Simulation summary

Crystal; System; Functional; Remark; Energy of mixing from NbSSe and NbSTe as such sheets [meV/atom]
Nb2S2TeSe; sheet; GGA-PBE; doubtful: it includes the strain energy of another functional's geometry; -1.264
Nb3S3Se2Te; nanosheet; GGA-PBEsol; doubtful: the cell and its end members may not have kept one structure; -3.009